Calculated properties

Compound, Case, Method, Remark, Result
the reaction MoO2(acac)2* → MoO2(acac)* + acac* on Mo(321) precovered with 5.4 CH3 per nm², "1.67 nm² cell, acac: acetylacetonate", harmonic transition-state theory on rev-vdW-DF2, "this method missed its lab check on clean surfaces' barriers; the layer rearranges into a higher form than its reference, and a lower one may exist; the barrier may be far too high, as the path may not begin at the reactant's lowest pose; the search may have missed a lower arrangement of the layer; DFT didn't follow the whole path; may be too fast, as any rise to the separated fragments isn't counted", log10(k_f/s⁻¹) at 200 °C -2.3; log10(k_f/s⁻¹) at 300 °C 0.4; log10(k_f/s⁻¹) at 400 °C 2.3
the reaction BHN(C(CH3)(NCH3))(CH3)* → Me-amd* + BH* on Ru(10-11), "Me-amd: N,N'-dimethylacetamidinate", harmonic transition-state theory on rev-vdW-DF2, this method missed its lab check on barriers, "log10(k_f/s⁻¹) at 200 °C 2.9; log10(k_f/s⁻¹) at 300 °C 4.9; log10(k_f/s⁻¹) at 400 °C 6.3; lg(k_rev/s⁻¹) at 300 °C, site-normalised, unit coverages 3.6"
I* + H₂O* → OH* + HI* on Al-terminated Ni₂Al₃(101̄1), -, harmonic transition-state theory on rev-vdW-DF2, this method missed its lab check on barriers; a lower minimum lies just before the saddle, "log10 k_fwd (s⁻¹ per site, unit coverages) at 200 °C 5.2; log10 k_fwd (s⁻¹ per site, unit coverages) at 300 °C 6.5; log10 k_fwd (s⁻¹ per site, unit coverages) at 400 °C 7.4"
the reaction Ni(CO)* → Ni* + CO* on Al-terminated NiAl(100), -, harmonic transition-state theory on rev-vdW-DF2, "this method missed its lab check on barriers; the barrier may be too low, as DFT didn't follow the whole path", "log10(k_f/s⁻¹) at 200 °C 1.2; log10(k_f/s⁻¹) at 300 °C 3.2; log10(k_f/s⁻¹) at 400 °C 4.7; lg(k_rev/s⁻¹) at 300 °C, site-normalised, unit coverages 6.1"
the reaction acac* → CH3C(CH)O* + CH3CO* on Al/Cu-terminated η2-CuAl(001) (axes b < c < a), acac: acetylacetonate, harmonic transition-state theory on optB88-vdW//rev-vdW-DF2, the same calculation in rev-vdW-DF2 missed its lab check on barriers, "log10(k_f/s⁻¹) at 200 °C 8.1; log10(k_f/s⁻¹) at 300 °C 8.6; log10(k_f/s⁻¹) at 400 °C 9.1; lg(k_rev/s⁻¹) at 300 °C, site-normalised, unit coverages 7.3"
SiH₃–Cl bond-breaking step SiH₃Cl* → SiH₃* + Cl* on Si-terminated CoSi₂(111) with 1.3 iPr-amd nm⁻² preadsorbed, "1.49 nm² cell, iPr-amd: N,N'-diisopropylacetamidinate", harmonic transition-state theory on optB88-vdW//rev-vdW-DF2, the same calculation in rev-vdW-DF2 missed its lab check on clean surfaces' barriers, "log10(k_f/s⁻¹) at 200 °C 2.6; log10(k_f/s⁻¹) at 300 °C 4.3; log10(k_f/s⁻¹) at 400 °C 5.4; lg(k_rev/s⁻¹) at 300 °C, site-normalised, unit coverages -0.2; log10 of the reactive sticking probability at 300 °C, assuming no blocking by the layer -7.3"
reaction Cu(P(CH3)3)(Cp)* → Cu(cyclo[CCHCHCHCH])(P(CH3)3)* + H* on Al-terminated θ-CuAl2(001) precovered with 16.4 H per nm², in-plane cell area 1.83 nm², harmonic transition-state theory on optB88-vdW//rev-vdW-DF2, "the same calculation in rev-vdW-DF2 missed its lab check on clean surfaces' barriers; the surface itself rearranges; the layer rearranges into a higher form than its reference, and a lower one may exist; may include a further rebuilding of the surface; may be too fast, as any rise to the separated fragments isn't counted", "log10(k_f/s⁻¹) at 200 °C -1.8; log10(k_f/s⁻¹) at 300 °C 0.9; log10(k_f/s⁻¹) at 400 °C 2.9; log10 of the reactive sticking probability at 300 °C, assuming no blocking by the layer -10.4"
bond cleavage in Al(CH₃)₂Cl* yielding Al(CH₃)₂* and Cl* on the Al/Sc-terminated (111) facet of Al₃Sc decorated with Sc adatoms at 10.3 nm⁻², in-plane cell area 1.16 nm², harmonic transition-state theory on rev-vdW-DF2, "this method missed its lab check on clean surfaces' barriers; the surface itself rearranges; the program warned about an electronic state; an adsorbed state may be short-lived; it may split as it lands; no saddle was found on the path; may be too fast, as any rise to the separated fragments isn't counted", log10(k_f/s⁻¹) at 200 °C 12.3; log10(k_f/s⁻¹) at 300 °C 12.7; log10(k_f/s⁻¹) at 400 °C 12.9
reaction AlH₃(N(CH₃)₃)* → AlH₂(N(CH₃)₃)* + H* on Ir(111) precovered with 6.8 Cl per nm², in-plane cell area 1.03 nm², harmonic transition-state theory on rev-vdW-DF2, "this method missed its lab check on clean surfaces' barriers; an adsorbed state may be short-lived; it may split as it lands; the saddle has no imaginary mode on a rigid slab; may be too fast, as any rise to the separated fragments isn't counted", log10(k_f/s⁻¹) at 200 °C 10.4; log10(k_f/s⁻¹) at 300 °C 10.7; log10(k_f/s⁻¹) at 400 °C 11.0
reaction Sc(Me-amd)Cp2* + H* → Sc(Me-amd)(Cp)* + CpH* on Sc/Si-terminated ScSi(010) (axes c < a < b), "Me-amd: N,N'-dimethylacetamidinate", harmonic transition-state theory on RPBE//rev-vdW-DF2, "an adsorbate's ring lies on the surface, and has nearly left its metal; the path may rise further; only an estimate, as no saddle converged", "log10 k_fwd (s⁻¹ per site, unit coverages) at 200 °C -10.6; log10 k_fwd (s⁻¹ per site, unit coverages) at 300 °C -6.4; log10 k_fwd (s⁻¹ per site, unit coverages) at 400 °C -3.5"
reaction Rh(cod)(Cp)* → Rh(cyclo[CH2CH2CHCHCH2CHCHCH])(Cp)* + H* on Rh(211) precovered with 7.9 NH per nm², "1.78 nm² cell, cod: 1,5-cyclooctadiene", harmonic transition-state theory on rev-vdW-DF2, "this method missed its lab check on clean surfaces' barriers; may be too fast, as any rise to the separated fragments isn't counted", log10(k_f/s⁻¹) at 200 °C 0.7; log10(k_f/s⁻¹) at 300 °C 2.8; log10(k_f/s⁻¹) at 400 °C 4.3
the reaction SiH3CH3* → SiH2CH3* + H* on Si-terminated TaSi2(10-12) precovered with 11.8 Si per nm², 1.53 nm² cell, harmonic transition-state theory on rev-vdW-DF2, this method missed its lab check on clean surfaces' barriers, "log10(k_f/s⁻¹) at 200 °C 6.4; log10(k_f/s⁻¹) at 300 °C 7.4; log10(k_f/s⁻¹) at 400 °C 8.0; lg(k_rev/s⁻¹) at 300 °C, site-normalised, unit coverages -1.7; log10 of the reaction probability per gas-surface collision at 300 °C -4.4"